First-principles data

Task: estimate the DFT (PBE) result for rhombohedral MgS3Zn2 (No. 160).
Answer: calculated largest gap near EF 2.239 eV and calculated gap between the highest occupied and lowest unoccupied levels 2.239 eV